crystal; space group; functional; second-order elastic constant C44 [GPa]; isotropic Poisson ratio (VRH); polycrystalline longitudinal sound velocity [km/s]; transverse sound velocity vt of the polycrystalline aggregate [km/s]; ΘD (elastic) [K]
Na2SrBe2F8; R-3m, #166; SevenNet-0+D3(BJ) (machine-learned potential); 11.40; 0.353; 4.804; 2.292; 338.9